Simulation summary

Formula, System, Theory, Remark, "per-cell gain in infrared absorption intensity, given as that of one equally tall line [km/mol]"
(10-10) surface of α-quartz SiO2 bearing 7.6 vicinal silanols per nm², "gain peak (mostly the O-H stretch of hydrogen-bonded OH bonded to Si) in the infrared difference spectrum (after less before, reacting groups only, field normal to the surface, 20 cm-1 line width) of the step O-H* + HfCl4 → O-HfCl3* + HCl, 1.3 nm² per periodic cell", r2SCAN+rVV10, not checked against measurements; the product may have lower forms, 200